Calculated properties

Task: estimate the DFT (r2SCAN) result for Sr substituting for La in LaGe2NbO8 (I-4) (1 in 4).
Answer: a-axis lattice constant 4.927 Å, unit-cell parameter c 11.22 Å, average distance from the impurity site to the 8 nearest atoms 2.468 Å and volume change per atom -0.043 %